DFT results

Calculations on defect chalcopyrite manganese gallium selenide with TPSS yield a net moment of 0.7 μB/atom. Calculations on CuFeBr2I2 (No. 5) with PBEsol+SOC yield a net moment of 0.0 μB/atom. Calculations on Fe7Co (No. 47) with PBEsol yield a net moment of 2.2 μB/atom. With LDA, we obtain for thallium cobalt trichloride (No. 194) (spins up-up-down-down) a net moment of 0.0 μB/atom.